formula	system	theory	remark	result
amorphous ternary oxide containing indium and zinc in a mole ratio of 1 to 2	O atom (neighbours Zn at 1.96 Å (which has 4 O), Zn at 1.97 Å (4 O), Zn at 1.99 Å (4 O), Zn at 2.04 Å (4 O)), quenched structure 2 without defects, reorganized into a lower-energy form, spectrum broadened by 1 eV, energy scale aligned using the measured ZnO peak	r2SCAN with a full core hole	not checked against measurements; a learned potential made the glass	O K-edge absorption cross section at the 1st of 2 peaks 1.13 Mb; maximum cross-section σ_max of O K-edge absorption peak 2 of 2 0.59 Mb
amorphous In-Ga oxide (In:Ga = 2:1)	O atom (neighbours In at 2.05 Å (which has 5 O), In at 2.06 Å (5 O), In at 2.16 Å (6 O); 2.6 Å from the defect) at an O vacancy (charge +2; the missing O was bonded to 4 In; nearest metals In at 2.3 Å, In at 2.4 Å, In at 2.5 Å, In at 2.8 Å and In at 3.0 Å), 1 eV broadening, energy scale calibrated to ZnO's measured peak	r2SCAN with half a core hole	not checked against measurements; a learned potential made the glass	O K-edge absorption cross section at the 1st of 5 peaks 0.95 Mb; maximum cross-section σ_max of O K-edge absorption peak 2 of 5 1.00 Mb; O K-edge absorption cross section at the 3rd of 5 peaks 0.69 Mb; O K-edge absorption cross section at the 4th of 5 peaks 0.76 Mb; O K-edge absorption cross section at the 5th of 5 peaks 0.48 Mb
amorphous ternary oxide containing gallium and zinc in a mole ratio of 2 to 1	O atom (neighbours Ga at 1.77 Å (which has 4 O), Ga at 1.85 Å (3 O), Zn at 2.20 Å (5 O); 3.14 Å from the defect) at an O vacancy (charge 0; the missing O was bonded to 2 Ga and 2 Zn; nearest metals Ga at 1.6 Å, Ga at 1.8 Å, Zn at 2.5 Å, Zn at 2.6 Å and Zn at 2.8 Å), smeared by 1 eV, energy axis anchored to the peak position measured for ZnO	r2SCAN with a full core hole	not checked against measurements; a learned potential made the glass	O K-edge absorption cross section at the 1st of 4 peaks 0.76 Mb; maximum cross-section σ_max of O K-edge absorption peak 2 of 4 0.95 Mb; O K-edge absorption cross section at the 3rd of 4 peaks 0.78 Mb; O K-edge absorption cross section at the 4th of 4 peaks 0.46 Mb
amorphous ternary oxide containing indium and gallium in a mole ratio of 1 to 5	O atom (neighbours Ga at 1.84 Å (which has 4 O), In at 2.10 Å (6 O), In at 2.17 Å (5 O)), undefected host, quenched structure no. 5, broadening width 1 eV, energies corrected to reproduce the experimental peak in ZnO	r2SCAN with half a core hole	not checked against measurements; a learned potential made the glass	O K-edge absorption cross section at the 1st of 4 peaks 0.77 Mb; maximum cross-section σ_max of O K-edge absorption peak 2 of 4 0.86 Mb; O K-edge absorption cross section at the 3rd of 4 peaks 1.17 Mb; O K-edge absorption cross section at the 4th of 4 peaks 0.51 Mb
a-In–Ga–Zn–O with cation ratio In:Ga:Zn = 10:1:1	O atom (neighbours Ga at 1.87 Å (which has 4 O), Zn at 1.89 Å (4 O), In at 2.24 Å (5 O), In at 2.55 Å (5 O)), undefected host, quenched structure no. 7, broadening width 1 eV, energies corrected to reproduce the experimental peak in ZnO	r2SCAN with half a core hole	not checked against measurements; a learned potential made the glass	O K-edge absorption cross section at the 1st of 3 peaks 1.28 Mb; maximum cross-section σ_max of O K-edge absorption peak 2 of 3 1.01 Mb; O K-edge absorption cross section at the 3rd of 3 peaks 0.55 Mb
a-In–Ga–Zn–O with cation ratio In:Ga:Zn = 1:2:1	O atom (neighbours Ga at 1.81 Å (which has 4 O), In at 2.01 Å (5 O), Zn at 2.48 Å (5 O)), undefected host, quenched structure no. 6, broadening width 1 eV, energies corrected to reproduce the experimental peak in ZnO	LAK with a full core hole on r2SCAN geometries	not checked against measurements; a learned potential made the glass	O K-edge absorption cross section at the 1st of 3 peaks 0.85 Mb; maximum cross-section σ_max of O K-edge absorption peak 2 of 3 0.81 Mb; O K-edge absorption cross section at the 3rd of 3 peaks 0.43 Mb
amorphous In-Ga-Zn oxide (In:Ga:Zn = 1:1:2)	O atom (neighbours Zn at 1.91 Å (which has 4 O), Zn at 1.93 Å (4 O), In at 2.06 Å (5 O)), defect-free, quenched sample 7, 1 eV broadening, energy scale calibrated to ZnO's measured peak	r2SCAN with a full core hole	not checked against measurements; a learned potential made the glass	O K-edge absorption cross section at the 1st of 4 peaks 1.01 Mb; maximum cross-section σ_max of O K-edge absorption peak 2 of 4 0.61 Mb; O K-edge absorption cross section at the 3rd of 4 peaks 0.49 Mb; O K-edge absorption cross section at the 4th of 4 peaks 0.53 Mb
a-In–Ga–Zn–O with cation ratio In:Ga:Zn = 3:1:1	O atom (neighbours Zn at 1.94 Å (which has 4 O), Zn at 1.95 Å (5 O), In at 2.08 Å (6 O), In at 2.45 Å (6 O)), undefected host, quenched structure no. 6, broadening width 1 eV, energies corrected to reproduce the experimental peak in ZnO	r2SCAN with a full core hole	not checked against measurements; a learned potential made the glass	O K-edge absorption cross section at the 1st of 5 peaks 0.85 Mb; maximum cross-section σ_max of O K-edge absorption peak 2 of 5 0.78 Mb; O K-edge absorption cross section at the 3rd of 5 peaks 0.72 Mb; O K-edge absorption cross section at the 4th of 5 peaks 0.64 Mb; O K-edge absorption cross section at the 5th of 5 peaks 0.32 Mb
amorphous phase of InGaZnO4 (3 K/ps quench)	O atom (neighbours Ga at 1.88 Å (which has 4 O), Ga at 1.88 Å (5 O), In at 2.07 Å (5 O); 3.93 Å from the defect) at an O vacancy (charge 0; the missing O was bonded to 2 In, 1 Ga and 1 Zn; nearest metals Zn at 1.5 Å, In at 1.9 Å, Ga at 2.1 Å, In at 3.0 Å and Ga at 3.6 Å), smeared by 1 eV, energy axis anchored to the peak position measured for ZnO	r2SCAN with half a core hole	not checked against measurements; a learned potential made the glass; includes a lasting rearrangement of the glass	O K-edge absorption cross section at the 1st of 2 peaks 1.55 Mb; maximum cross-section σ_max of O K-edge absorption peak 2 of 2 0.41 Mb
a-In–Ga–Zn–O with cation ratio In:Ga:Zn = 3:2:1	O atom (neighbours Ga at 1.86 Å (which has 5 O), Ga at 1.90 Å (5 O), In at 2.27 Å (6 O)), undefected host, quenched structure no. 8, broadening width 1 eV, energies corrected to reproduce the experimental peak in ZnO	r2SCAN with half a core hole	not checked against measurements; a learned potential made the glass	O K-edge absorption cross section at the 1st of 4 peaks 0.80 Mb; maximum cross-section σ_max of O K-edge absorption peak 2 of 4 0.79 Mb; O K-edge absorption cross section at the 3rd of 4 peaks 1.14 Mb; O K-edge absorption cross section at the 4th of 4 peaks 0.57 Mb
a-In–Ga–Zn–O with cation ratio In:Ga:Zn = 1:1:4	O atom (neighbours Zn at 1.88 Å (which has 3 O), Zn at 1.99 Å (4 O), In at 2.22 Å (5 O), In at 2.39 Å (6 O); 2.98 Å from the defect) at an O vacancy (charge +2; the missing O was bonded to 1 Ga and 2 Zn; nearest metals Zn at 2.1 Å, Zn at 2.3 Å, Ga at 2.9 Å, Zn at 3.1 Å and Zn at 3.2 Å), smeared by 1 eV, energy axis anchored to the peak position measured for ZnO	r2SCAN with a full core hole	not checked against measurements; a learned potential made the glass	O K-edge absorption cross section at the 1st of 3 peaks 1.18 Mb; maximum cross-section σ_max of O K-edge absorption peak 2 of 3 0.76 Mb; O K-edge absorption cross section at the 3rd of 3 peaks 0.37 Mb
amorphous In-Ga oxide (In:Ga = 3:1)	O atom (neighbours Ga at 1.86 Å (which has 5 O), In at 2.02 Å (4 O), In at 2.20 Å (6 O)), defect-free, quenched sample 7, 1 eV broadening, energy scale calibrated to ZnO's measured peak	r2SCAN with a full core hole	not checked against measurements; a learned potential made the glass	O K-edge absorption cross section at the 1st of 3 peaks 0.74 Mb; maximum cross-section σ_max of O K-edge absorption peak 2 of 3 0.73 Mb; O K-edge absorption cross section at the 3rd of 3 peaks 0.83 Mb
a-In–Ga–Zn–O with cation ratio In:Ga:Zn = 1:4:1	O atom (neighbours Ga at 1.81 Å (which has 4 O), Zn at 1.88 Å (4 O), Zn at 2.05 Å (4 O); 2.63 Å from the defect) at an O vacancy (charge +2; the missing O was bonded to 2 In and 1 Ga; nearest metals In at 2.3 Å, Ga at 2.7 Å, In at 2.8 Å, Ga at 3.1 Å and Ga at 3.3 Å), smeared by 1 eV, energy axis anchored to the peak position measured for ZnO	LAK with a full core hole on r2SCAN geometries	not checked against measurements; a learned potential made the glass	O K-edge absorption cross section at the 1st of 4 peaks 1.03 Mb; maximum cross-section σ_max of O K-edge absorption peak 2 of 4 0.80 Mb; O K-edge absorption cross section at the 3rd of 4 peaks 0.42 Mb; O K-edge absorption cross section at the 4th of 4 peaks 0.47 Mb
amorphous In-Ga oxide (In:Ga = 1:2)	O atom (neighbours Ga at 1.81 Å (which has 4 O), Ga at 1.89 Å (6 O), In at 2.03 Å (5 O); 2.52 Å from the defect) at an O vacancy (charge 0; the missing O was bonded to 2 In and 2 Ga; nearest metals Ga at 1.8 Å, In at 1.8 Å, Ga at 2.2 Å, In at 2.8 Å and Ga at 3.5 Å), 1 eV broadening, energy scale calibrated to ZnO's measured peak	r2SCAN with a full core hole	not checked against measurements; a learned potential made the glass; includes a lasting rearrangement of the glass	O K-edge absorption cross section at the 1st of 2 peaks 0.85 Mb; maximum cross-section σ_max of O K-edge absorption peak 2 of 2 1.12 Mb
a-In–Ga–Zn–O with cation ratio In:Ga:Zn = 2:1:3	O atom (of a hydroxyl; neighbours Zn at 2.10 Å (which has 4 O), In at 2.24 Å (6 O), In at 2.30 Å (6 O); H at 0.984 Å; 0.98 Å from the defect) at interstitial H (charge +1; as a hydroxyl; nearest metals Zn at 2.4 Å, Zn at 2.4 Å, In at 2.5 Å, In at 2.6 Å and In at 2.7 Å), smeared by 1 eV, energy axis anchored to the peak position measured for ZnO	LAK with a full core hole on r2SCAN geometries	not checked against measurements; a learned potential made the glass	O K-edge absorption cross section at the 1st of 2 peaks 1.19 Mb; maximum cross-section σ_max of O K-edge absorption peak 2 of 2 1.09 Mb
amorphous In-Zn oxide (In:Zn = 5:1)	O atom (neighbours In at 2.10 Å (which has 5 O), In at 2.11 Å (6 O), In at 2.14 Å (5 O), In at 2.34 Å (6 O); 2.11 Å from the defect) at an O vacancy (charge +2; the missing O was bonded to 4 In; nearest metals In at 2.1 Å, In at 2.4 Å, In at 2.6 Å, In at 3.1 Å and In at 3.1 Å), 1 eV broadening, energy scale calibrated to ZnO's measured peak	LAK with a full core hole on r2SCAN geometries	not checked against measurements; a learned potential made the glass	O K-edge absorption cross section at the 1st of 3 peaks 1.18 Mb; maximum cross-section σ_max of O K-edge absorption peak 2 of 3 0.62 Mb; O K-edge absorption cross section at the 3rd of 3 peaks 0.51 Mb
amorphous Ga-Zn oxide (Ga:Zn = 1:2)	O atom (neighbours Ga at 1.82 Å (which has 4 O), Ga at 1.89 Å (4 O), Zn at 2.00 Å (4 O)), defect-free, quenched sample 5, 1 eV broadening, energy scale calibrated to ZnO's measured peak	LAK with a full core hole on r2SCAN geometries	not checked against measurements; a learned potential made the glass	O K-edge absorption cross section at the 1st of 3 peaks 1.09 Mb; maximum cross-section σ_max of O K-edge absorption peak 2 of 3 0.61 Mb; O K-edge absorption cross section at the 3rd of 3 peaks 0.40 Mb
amorphous Ga2O3	O atom (neighbours Ga at 1.83 Å (which has 4 O), Ga at 1.85 Å (4 O), Ga at 1.86 Å (5 O); 2.79 Å from the defect) at an O vacancy (charge +2; the missing O was bonded to 2 Ga; nearest metals Ga at 2.5 Å, Ga at 2.9 Å, Ga at 3.2 Å, Ga at 3.4 Å and Ga at 3.6 Å), 1 eV broadening, energy scale calibrated to ZnO's measured peak	LAK with a full core hole on r2SCAN geometries	not checked against measurements; a learned potential made the glass; includes a lasting rearrangement of the glass	O K-edge absorption cross section at the 1st of 3 peaks 1.50 Mb; maximum cross-section σ_max of O K-edge absorption peak 2 of 3 0.96 Mb; O K-edge absorption cross section at the 3rd of 3 peaks 0.69 Mb
amorphous Ga-Zn oxide (Ga:Zn = 1:5)	mean spectrum of 8 random O atoms, defect-free, quenched sample 1, 1 eV broadening, energy scale calibrated to ZnO's measured peak	r2SCAN with a full core hole	not checked against measurements; a learned potential made the glass	height of the only peak in the O K-edge absorption cross-section 1.07 Mb
amorphous ternary oxide containing indium and zinc in a mole ratio of 1 to 3	O atom (neighbours Zn at 2.00 Å (which has 4 O), Zn at 2.00 Å (4 O), Zn at 2.09 Å (4 O), In at 2.16 Å (5 O); 3.21 Å from the defect) at an O vacancy (charge 0; the missing O was bonded to 2 In and 2 Zn; nearest metals In at 1.5 Å, In at 2.0 Å, Zn at 2.5 Å, Zn at 2.9 Å and Zn at 3.0 Å), smeared by 1 eV, energy axis anchored to the peak position measured for ZnO	LAK with a full core hole on r2SCAN geometries	not checked against measurements; a learned potential made the glass; includes a lasting rearrangement of the glass	O K-edge absorption cross section at the 1st of 2 peaks 1.13 Mb; maximum cross-section σ_max of O K-edge absorption peak 2 of 2 0.43 Mb
a-In–Ga–Zn–O with cation ratio In:Ga:Zn = 1:3:2	O atom (neighbours Ga at 1.88 Å (which has 4 O), Ga at 2.00 Å (4 O), Zn at 2.12 Å (5 O), In at 2.29 Å (5 O)), undefected host, quenched structure no. 6, broadening width 1 eV, energies corrected to reproduce the experimental peak in ZnO	LAK with a full core hole on r2SCAN geometries	not checked against measurements; a learned potential made the glass	O K-edge absorption cross section at the 1st of 3 peaks 1.03 Mb; maximum cross-section σ_max of O K-edge absorption peak 2 of 3 1.11 Mb; O K-edge absorption cross section at the 3rd of 3 peaks 0.83 Mb
amorphous ternary oxide containing indium and zinc in a mole ratio of 1 to 5	O atom (neighbours Zn at 1.97 Å (which has 4 O), Zn at 1.98 Å (4 O), Zn at 2.00 Å (3 O), In at 2.14 Å (5 O); 3.66 Å from the defect) at an O vacancy (charge 0; the missing O was bonded to 1 In and 3 Zn; nearest metals Zn at 1.6 Å, Zn at 1.7 Å, In at 2.2 Å, Zn at 2.6 Å and Zn at 3.1 Å), smeared by 1 eV, energy axis anchored to the peak position measured for ZnO	LAK with a full core hole on r2SCAN geometries	not checked against measurements; a learned potential made the glass	O K-edge absorption cross section at the 1st of 4 peaks 0.77 Mb; maximum cross-section σ_max of O K-edge absorption peak 2 of 4 0.87 Mb; O K-edge absorption cross section at the 3rd of 4 peaks 0.52 Mb; O K-edge absorption cross section at the 4th of 4 peaks 0.57 Mb
a-In–Ga–Zn–O with cation ratio In:Ga:Zn = 5:1:6	mean spectrum of 8 random O atoms, undefected host, quenched structure no. 7, broadening width 1 eV, energies corrected to reproduce the experimental peak in ZnO	r2SCAN with half a core hole	not checked against measurements; a learned potential made the glass	O K-edge absorption cross section at the 1st of 2 peaks 0.97 Mb; maximum cross-section σ_max of O K-edge absorption peak 2 of 2 0.94 Mb
a-In–Ga–Zn–O with cation ratio In:Ga:Zn = 4:1:1	O atom (neighbours In at 2.04 Å (which has 5 O), In at 2.10 Å (5 O), In at 2.11 Å (5 O), In at 2.44 Å (7 O)), quenched structure 7 without defects, reorganized into a lower-energy form, spectrum broadened by 1 eV, energy scale aligned using the measured ZnO peak	r2SCAN with a full core hole	not checked against measurements; a learned potential made the glass	O K-edge absorption cross section at the 1st of 3 peaks 1.11 Mb; maximum cross-section σ_max of O K-edge absorption peak 2 of 3 0.81 Mb; O K-edge absorption cross section at the 3rd of 3 peaks 0.34 Mb